Calculated properties

Sr4PbTe3Se2 in Cm by LDA (remark: doubtful: it includes the strain energy of another functional's geometry) → energy of formation -1.6 eV per atom
Mg2CdZn3Te6 in P3m1 by GGA-PBEsol → energy of formation -0.5 eV per atom